Relaxed structures from a DFT study of Fe on Ge's site at the 30° Shockley partial in Ge (Fd-3m)

They can include metastable forms and reference structures, such as a clean host or a free molecule. Learned potentials proposed many of the starting structures, and made any amorphous part.

The defect in the dipole's cell (FeGe575, net moment 2 μB), relaxed in r2SCAN:
576
Lattice="21.4749 -19.7064 0.976 20.3655 19.7064 -0.8394 0 0 16.0607" pbc="T T T"
Ge 12.512 9.422 -0.328
Ge 28.772 10.249 -0.29
Ge 17.224 6.144 -0.16
Ge 26.495 6.959 -0.198
Ge 19.524 9.417 -0.15
Ge 26.472 9.41 -0.205
Ge 14.851 10.234 -0.212
Ge 14.876 12.705 -0.188
Ge 21.945 2.859 -0.05
Ge 17.28 3.685 -0.09
Ge 24.248 3.682 -0.082
Ge 24.189 6.137 -0.139
Ge 19.546 6.957 -0.134
Ge 21.844 10.234 -0.149
Ge 21.851 12.693 -0.119
Ge 17.216 13.516 -0.125
Ge 24.167 13.513 -0.149
Ge 24.203 15.971 -0.081
Ge 17.277 15.979 -0.048
Ge 19.616 16.808 -0.027
Ge 19.752 -0.416 0.092
Ge 15.2 0.404 0.077
Ge 22.053 0.403 0.069
Ge 19.893 -2.872 0.199
Ge 12.935 -0.43 0.156
Ge 12.971 -2.902 0.288
Ge 26.885 -2.868 0.285
Ge 29.33 -6.955 0.446
Ge 10.747 -6.304 0.456
Ge 10.741 -3.896 0.457
Ge 31.678 -3.654 0.521
Ge 8.41 -7.025 0.578
Ge 31.672 -6.129 0.57
Ge 6.14 -2.895 0.697
Ge 34.034 -2.854 0.892
Ge 6.202 -0.409 0.873
Ge 3.945 0.43 0.97
Ge 41.281 -0.425 1.1
Ge 38.991 0.414 1.156
Ge 4.229 2.888 1.2
Ge 34.236 -0.396 1.327
Ge 6.599 3.688 1.282
Ge 6.645 6.155 1.372
Ge 34.55 3.759 1.479
Ge 34.578 6.198 1.528
Ge 8.995 6.938 1.587
Ge 29.957 6.993 1.65
Ge 32.246 2.979 1.686
Ge 29.943 9.436 1.682
Ge 11.349 10.254 1.66
Ge 9.599 -0.654 1.794
Ge 11.434 2.81 1.756
Ge 13.754 3.67 1.837
Ge 27.718 3.668 1.824
Ge 13.71 6.136 1.753
Ge 27.669 6.131 1.787
Ge 16.04 6.957 1.831
Ge 16.027 9.422 1.81
Ge 25.313 10.227 1.812
Ge 25.312 12.678 1.839
Ge 18.459 2.862 1.942
Ge 25.416 2.86 1.929
Ge 20.772 3.679 1.945
Ge 20.712 6.137 1.883
Ge 23.026 6.954 1.869
Ge 23.001 9.409 1.855
Ge 18.356 10.236 1.854
Ge 18.372 12.699 1.885
Ge 20.698 13.518 1.898
Ge 30.045 -0.407 1.985
Ge 20.751 15.977 1.973
Ge 23.073 16.808 1.951
Ge 16.288 -0.42 2.138
Ge 23.234 -0.421 2.082
Ge 11.749 0.382 2.136
Ge 18.589 0.406 2.097
Ge 25.522 0.406 2.056
Ge 18.755 -16.82 2.183
Ge 21.079 -15.988 2.165
Ge 21.135 -13.528 2.245
Ge 21.07 -3.692 2.218
Ge 16.424 -2.878 2.23
Ge 23.381 -2.875 2.226
Ge 16.52 -12.693 2.299
Ge 23.461 -12.709 2.264
Ge 16.524 -10.241 2.329
Ge 23.48 -10.247 2.3
Ge 18.835 -9.422 2.292
Ge 18.813 -6.967 2.283
Ge 25.799 -6.969 2.334
Ge 14.173 -6.169 2.346
Ge 21.126 -6.149 2.275
Ge 14.13 -3.713 2.293
Ge 28.086 -3.682 2.336
Ge 32.204 0.623 2.334
Ge 11.895 -9.468 2.448
Ge 25.809 -9.433 2.351
Ge 28.127 -6.147 2.422
Ge 9.581 -3.011 2.431
Ge 30.409 -2.823 2.428
Ge 30.492 -10.283 2.522
Ge 11.882 -7.027 2.475
Ge 32.848 -6.973 2.602
Ge 7.254 -6.218 2.604
Ge 7.276 -3.778 2.65
Ge 35.192 -6.172 2.79
Ge 7.576 0.375 2.799
Ge 35.242 -3.703 2.875
Ge 37.607 -2.9 2.947
Ge 2.828 -0.425 2.969
Ge 0.542 0.417 3.027
Ge 37.881 -0.439 3.16
Ge 35.619 0.395 3.247
Ge 7.798 2.824 3.271
Ge 35.691 2.88 3.432
Ge 10.174 6.079 3.631
Ge 33.426 7.006 3.555
Ge 10.171 3.582 3.69
Ge 31.094 3.873 3.663
Ge 31.089 6.282 3.674
Ge 12.511 6.932 3.736
Ge 12.515 9.415 3.696
Ge 28.789 10.233 3.719
Ge 28.864 2.876 3.845
Ge 26.508 6.957 3.805
Ge 26.479 9.412 3.803
Ge 14.851 10.236 3.807
Ge 14.874 12.709 3.836
Ge 14.949 2.854 3.89
Ge 17.273 3.677 3.929
Ge 24.253 3.683 3.932
Ge 17.217 6.139 3.857
Ge 24.198 6.139 3.873
Ge 19.54 6.955 3.883
Ge 19.523 9.416 3.864
Ge 21.843 10.235 3.866
Ge 21.857 12.695 3.894
Ge 17.212 13.516 3.898
Ge 24.176 13.517 3.863
Ge 24.224 15.976 3.929
Ge 28.903 0.404 3.993
Ge 21.95 2.861 3.964
Ge 17.269 15.978 3.98
Ge 19.605 16.807 3.997
Ge 19.787 -0.415 4.101
Ge 26.635 -0.417 4.1
Ge 15.078 0.401 4.129
Ge 22.08 0.405 4.083
Ge 22.215 -16.817 4.165
Ge 17.627 -15.983 4.214
Ge 24.555 -15.987 4.192
Ge 17.596 -3.696 4.238
Ge 19.899 -2.871 4.215
Ge 12.769 -0.455 4.235
Ge 17.668 -13.525 4.287
Ge 24.618 -13.525 4.275
Ge 19.983 -12.703 4.262
Ge 26.957 -12.714 4.345
Ge 19.993 -10.244 4.297
Ge 15.366 -9.425 4.346
Ge 22.313 -9.427 4.304
Ge 15.346 -6.974 4.341
Ge 22.294 -6.968 4.292
Ge 17.652 -6.151 4.291
Ge 24.616 -6.154 4.324
Ge 24.562 -3.696 4.259
Ge 12.973 -2.904 4.31
Ge 26.877 -2.866 4.304
Ge 13.067 -10.268 4.425
Ge 26.985 -10.244 4.373
Ge 29.325 -9.432 4.5
Ge 29.334 -6.949 4.455
Ge 10.701 -6.176 4.479
Ge 10.684 -3.712 4.489
Ge 31.682 -3.603 4.499
Ge 8.406 -7.024 4.592
Ge 31.673 -6.097 4.558
Ge 6.183 -2.925 4.703
Ge 6.397 -0.458 4.82
Ge 34.075 -2.861 4.878
Ge 4.095 0.409 4.935
Ge 32.298 0.63 4.907
Ge 34.442 -0.423 5.234
Ge 41.228 -0.426 5.159
Ge 38.943 0.415 5.226
Ge 4.252 2.878 5.204
Ge 6.614 3.68 5.277
Ge 6.655 6.151 5.377
Ge 34.581 3.773 5.459
Ge 34.59 6.211 5.538
Ge 32.286 2.986 5.573
Ge 9.001 6.94 5.597
Ge 29.95 7.02 5.718
Ge 29.942 9.455 5.724
Ge 11.344 10.274 5.67
Ge 11.402 2.792 5.787
Ge 27.705 3.703 5.85
Ge 13.7 6.123 5.777
Ge 27.659 6.157 5.814
Ge 16.032 6.948 5.849
Ge 16.025 9.415 5.825
Ge 25.312 10.225 5.822
Ge 30.259 -0.367 5.924
Ge 25.413 2.867 5.95
Ge 13.736 3.651 5.86
Ge 20.716 6.138 5.896
Ge 23.029 6.954 5.881
Ge 23.001 9.409 5.868
Ge 18.356 10.23 5.87
Ge 18.378 12.693 5.899
Ge 25.306 12.675 5.856
Ge 20.704 13.516 5.911
Ge 18.465 2.863 5.956
Ge 20.776 3.68 5.96
Ge 20.761 15.976 5.982
Ge 23.085 16.808 5.958
Ge 16.328 -0.42 6.11
Ge 23.224 -0.418 6.121
Ge 18.619 0.408 6.09
Ge 25.512 0.411 6.102
Ge 18.751 -16.817 6.207
Ge 21.076 -15.983 6.188
Ge 21.071 -3.689 6.237
Ge 16.43 -2.877 6.239
Ge 23.382 -2.872 6.247
Ge 21.133 -13.523 6.264
Ge 16.53 -12.684 6.309
Ge 23.459 -12.7 6.283
Ge 16.528 -10.234 6.344
Ge 23.483 -10.238 6.316
Ge 18.839 -9.418 6.31
Ge 18.814 -6.963 6.303
Ge 25.809 -6.956 6.348
Ge 21.127 -6.146 6.294
Ge 14.137 -3.713 6.315
Ge 11.575 0.356 6.26
Ge 11.897 -9.464 6.436
Ge 25.814 -9.422 6.368
Ge 11.887 -7.027 6.439
Ge 14.181 -6.168 6.354
Ge 28.142 -6.129 6.432
Ge 28.105 -3.657 6.35
Ge 30.44 -2.798 6.425
Ge 30.492 -10.279 6.536
Ge 32.834 -6.944 6.612
Ge 7.248 -6.225 6.625
Ge 9.549 -3 6.58
Ge 7.253 -3.787 6.699
Ge 35.182 -6.161 6.811
Ge 35.223 -3.691 6.905
Ge 2.897 -0.423 6.929
Ge 7.39 0.414 6.924
Ge 37.584 -2.888 6.97
Ge 0.61 0.418 7
Ge 37.755 -0.418 7.218
Ge 9.527 -0.647 7.256
Ge 35.46 0.449 7.32
Ge 7.762 2.847 7.306
Ge 35.656 2.917 7.456
Ge 33.433 7.014 7.568
Ge 10.152 3.592 7.712
Ge 31.152 3.716 7.655
Ge 10.164 6.087 7.65
Ge 31.135 6.174 7.676
Ge 12.509 9.43 7.707
Ge 28.773 10.254 7.74
Ge 12.502 6.943 7.752
Ge 26.493 6.972 7.824
Ge 26.47 9.419 7.819
Ge 14.851 10.236 7.82
Ge 14.876 12.706 7.845
Ge 29.072 0.449 7.945
Ge 14.965 2.853 7.902
Ge 28.867 2.896 7.852
Ge 17.28 3.685 7.942
Ge 17.224 6.144 7.872
Ge 24.191 6.14 7.891
Ge 19.546 6.957 7.898
Ge 19.525 9.417 7.881
Ge 21.845 10.234 7.882
Ge 21.852 12.693 7.912
Ge 17.216 13.516 7.906
Ge 24.168 13.512 7.881
Ge 21.947 2.86 7.981
Ge 24.249 3.684 7.952
Ge 17.278 15.979 7.984
Ge 24.204 15.97 7.95
Ge 19.618 16.808 8.004
Ge 19.763 -0.414 8.133
Ge 26.769 -0.402 8.077
Ge 15.198 0.403 8.111
Ge 22.068 0.405 8.118
Ge 22.233 -16.816 8.173
Ge 17.613 -15.981 8.234
Ge 24.571 -15.987 8.196
Ge 19.899 -2.87 8.234
Ge 12.934 -0.43 8.188
Ge 17.663 -13.522 8.305
Ge 24.625 -13.525 8.284
Ge 19.981 -12.701 8.28
Ge 19.998 -10.241 8.313
Ge 22.318 -9.421 8.32
Ge 22.305 -6.96 8.307
Ge 17.645 -6.147 8.309
Ge 24.629 -6.143 8.34
Ge 17.594 -3.69 8.257
Ge 24.579 -3.681 8.274
Ge 12.971 -2.901 8.319
Ge 26.902 -2.855 8.323
Ge 26.966 -12.718 8.354
Ge 13.053 -10.245 8.441
Ge 26.989 -10.245 8.387
Ge 15.364 -9.426 8.363
Ge 15.338 -6.975 8.36
Ge 29.325 -9.426 8.514
Ge 29.33 -6.94 8.474
Ge 10.748 -6.302 8.486
Ge 10.741 -3.896 8.487
Ge 31.66 -3.576 8.533
Ge 8.41 -7.022 8.607
Ge 31.663 -6.076 8.579
Ge 6.141 -2.896 8.728
Ge 34.042 -2.834 8.907
Ge 6.2 -0.409 8.905
Ge 3.944 0.43 9.003
Ge 41.294 -0.425 9.133
Ge 39.008 0.416 9.191
Ge 4.23 2.888 9.232
Ge 34.29 -0.383 9.326
Ge 6.599 3.691 9.312
Ge 6.646 6.159 9.403
Ge 34.565 3.777 9.505
Ge 34.589 6.214 9.557
Ge 8.995 6.945 9.617
Ge 32.256 3.029 9.706
Ge 29.961 7.014 9.689
Ge 29.946 9.451 9.716
Ge 11.341 10.284 9.687
Ge 9.597 -0.654 9.824
Ge 11.433 2.81 9.787
Ge 13.71 6.137 9.783
Ge 27.664 6.173 9.816
Ge 16.027 9.424 9.841
Ge 25.315 10.226 9.843
Ge 13.753 3.67 9.868
Ge 27.707 3.729 9.857
Ge 20.714 6.137 9.914
Ge 16.039 6.959 9.862
Ge 23.028 6.954 9.901
Ge 23.002 9.409 9.885
Ge 18.356 10.237 9.885
Ge 18.371 12.7 9.917
Ge 25.313 12.676 9.87
Ge 20.698 13.518 9.93
Ge 18.461 2.862 9.973
Ge 25.428 2.869 9.959
Ge 20.774 3.679 9.978
Ge 20.75 15.978 10.005
Ge 23.073 16.807 9.982
Ge 23.296 -0.409 10.12
Ge 30.083 -0.345 10.055
Ge 18.59 0.407 10.131
Ge 25.613 0.416 10.099
Ge 18.763 -16.817 10.213
Ge 21.085 -15.985 10.196
Ge 16.29 -0.419 10.17
Ge 11.746 0.382 10.167
Ge 21.138 -13.525 10.276
Ge 16.53 -12.682 10.329
Ge 23.465 -12.704 10.295
Ge 23.485 -10.24 10.331
Ge 18.842 -9.414 10.323
Ge 18.822 -6.958 10.314
Ge 21.137 -6.139 10.307
Ge 14.131 -3.71 10.324
Ge 21.086 -3.682 10.252
Ge 16.425 -2.876 10.261
Ge 23.404 -2.864 10.266
Ge 32.265 0.665 10.262
Ge 16.531 -10.232 10.36
Ge 25.814 -9.423 10.382
Ge 25.809 -6.957 10.366
Ge 14.175 -6.165 10.377
Ge 28.104 -3.659 10.379
Ge 11.898 -9.46 10.48
Ge 11.884 -7.021 10.506
Ge 28.136 -6.128 10.454
Ge 9.581 -3.011 10.462
Ge 30.417 -2.774 10.474
Ge 30.491 -10.273 10.552
Ge 32.832 -6.928 10.63
Ge 7.255 -6.219 10.636
Ge 7.276 -3.779 10.681
Ge 35.187 -6.161 10.817
Ge 7.575 0.376 10.83
Ge 35.231 -3.695 10.904
Ge 37.602 -2.897 10.975
Ge 2.828 -0.426 11.003
Ge 0.542 0.417 11.064
Ge 37.891 -0.44 11.19
Ge 35.63 0.395 11.278
Ge 7.798 2.824 11.302
Ge 35.692 2.879 11.459
Ge 33.435 7.015 11.586
Ge 10.17 3.584 11.719
Ge 31.102 3.891 11.699
Ge 10.174 6.082 11.66
Ge 31.102 6.294 11.708
Ge 12.511 9.426 11.718
Ge 12.508 6.94 11.762
Ge 26.509 6.964 11.846
Ge 26.479 9.415 11.84
Ge 14.849 10.242 11.836
Ge 28.79 10.234 11.756
Ge 14.95 2.854 11.919
Ge 28.86 2.935 11.851
Ge 17.217 6.139 11.887
Ge 24.201 6.138 11.904
Ge 19.541 6.955 11.913
Ge 19.523 9.416 11.895
Ge 21.844 10.234 11.896
Ge 14.867 12.716 11.865
Ge 21.857 12.695 11.924
Ge 17.208 13.518 11.928
Ge 24.177 13.514 11.895
Ge 21.956 2.862 11.994
Ge 17.273 3.678 11.958
Ge 24.26 3.682 11.966
Ge 17.261 15.981 12.011
Ge 24.224 15.974 11.96
Ge 19.599 16.807 12.027
Ge 19.801 -0.413 12.126
Ge 22.101 0.407 12.106
Ge 29.065 0.511 12.129
Ge 22.216 -16.816 12.198
Ge 17.628 -15.982 12.243
Ge 24.556 -15.985 12.223
Ge 19.904 -2.869 12.244
Ge 26.77 -0.376 12.166
Ge 15.075 0.401 12.157
Ge 17.67 -13.524 12.318
Ge 24.619 -13.523 12.306
Ge 19.986 -12.699 12.293
Ge 19.998 -10.238 12.328
Ge 22.319 -9.418 12.335
Ge 22.307 -6.956 12.324
Ge 17.655 -6.148 12.321
Ge 17.6 -3.693 12.268
Ge 24.599 -3.672 12.299
Ge 12.972 -2.904 12.341
Ge 12.767 -0.455 12.265
Ge 26.959 -12.71 12.375
Ge 26.988 -10.239 12.404
Ge 15.371 -9.42 12.377
Ge 15.35 -6.97 12.372
Ge 24.632 -6.136 12.359
Ge 26.925 -2.835 12.362
Ge 13.073 -10.261 12.456
Ge 29.326 -9.422 12.531
Ge 29.337 -6.935 12.492
Ge 10.701 -6.175 12.511
Ge 10.683 -3.711 12.52
Ge 8.407 -7.024 12.626
Ge 31.663 -6.054 12.601
Ge 31.656 -3.537 12.589
Ge 6.183 -2.926 12.734
Ge 32.225 0.558 12.776
Ge 34.07 -2.852 12.909
Ge 6.398 -0.458 12.851
Ge 4.095 0.408 12.967
Ge 34.405 -0.413 13.24
Ge 41.22 -0.426 13.195
Ge 4.252 2.878 13.235
Ge 38.93 0.413 13.266
Ge 6.613 3.68 13.307
Ge 6.655 6.151 13.406
Ge 34.559 3.747 13.484
Ge 32.271 2.905 13.582
Ge 34.581 6.191 13.567
Ge 9 6.94 13.626
Ge 11.344 10.273 13.696
Ge 11.402 2.793 13.816
Ge 13.699 6.125 13.802
Ge 29.956 7.009 13.756
Ge 29.944 9.447 13.759
Ge 13.736 3.652 13.887
Ge 27.716 3.698 13.89
Ge 20.716 6.137 13.926
Ge 27.663 6.151 13.853
Ge 16.032 6.95 13.877
Ge 23.029 6.953 13.911
Ge 16.024 9.417 13.853
Ge 23.001 9.408 13.899
Ge 18.355 10.231 13.899
Ge 25.313 10.222 13.858
Ge 18.376 12.694 13.928
Ge 25.307 12.673 13.89
Ge 20.703 13.516 13.94
Fe 30.345 -0.374 13.989
Ge 18.465 2.863 13.984
Ge 25.422 2.863 13.982
Ge 20.777 3.68 13.988
Ge 20.758 15.976 14.012
Ge 23.083 16.808 13.988
Ge 16.328 -0.421 14.134
Ge 23.24 -0.416 14.143
Ge 18.618 0.408 14.11
Ge 25.535 0.406 14.13
Ge 18.746 -16.818 14.239
Ge 21.072 -15.984 14.219
Ge 21.132 -13.523 14.295
Ge 16.522 -12.695 14.339
Ge 23.459 -12.699 14.313
Ge 23.485 -10.235 14.346
Ge 18.836 -9.422 14.34
Ge 18.814 -6.965 14.332
Ge 21.127 -6.147 14.324
Ge 14.137 -3.714 14.344
Ge 21.073 -3.689 14.265
Ge 16.429 -2.878 14.267
Ge 23.385 -2.871 14.275
Ge 11.575 0.357 14.289
Ge 16.524 -10.242 14.374
Ge 25.817 -9.417 14.399
Ge 25.818 -6.949 14.382
Ge 14.18 -6.169 14.384
Ge 28.168 -3.634 14.402
Ge 11.897 -9.467 14.468
Ge 11.887 -7.029 14.47
Ge 28.151 -6.114 14.471
Ge 30.492 -10.279 14.565
Ge 32.83 -6.945 14.639
Ge 9.549 -3 14.611
Ge 30.494 -2.704 14.589
Ge 7.247 -6.225 14.657
Ge 7.253 -3.787 14.73
Ge 35.176 -6.158 14.844
Ge 35.216 -3.687 14.936
Ge 37.576 -2.889 15.003
Ge 2.895 -0.424 14.96
Ge 0.607 0.417 15.032
Ge 7.391 0.414 14.954
Ge 9.528 -0.647 15.287
Ge 37.713 -0.417 15.25
Ge 7.763 2.847 15.335
Ge 35.398 0.443 15.355
Ge 35.639 2.907 15.486
Ge 33.422 6.993 15.597
Ge 10.152 3.591 15.741
Ge 31.142 3.648 15.676
Ge 10.165 6.085 15.679
Ge 31.133 6.124 15.706
Ge 12.504 6.938 15.778
Ge 29.033 0.316 15.888
Ge 28.865 2.8 15.87
Ge 14.964 2.853 15.931
Ge 26.723 -0.414 16.147
Ge 22.23 -16.817 16.204
Ge 24.568 -15.989 16.226
Ge 17.6 -15.989 16.265
Ge 17.656 -13.529 16.336
Ge 24.623 -13.527 16.313
Ge 19.975 -12.707 16.31
Ge 19.992 -10.247 16.343
Ge 22.298 -6.969 16.337
Ge 17.64 -6.152 16.338
Ge 17.589 -3.694 16.285
Ge 24.569 -3.696 16.302
Ge 26.963 -12.723 16.384
Ge 26.986 -10.251 16.417
Ge 15.358 -9.436 16.393
Ge 22.312 -9.428 16.35
Ge 15.334 -6.982 16.389
Ge 24.619 -6.153 16.369
Ge 13.047 -10.261 16.47
Ge 29.322 -9.438 16.545
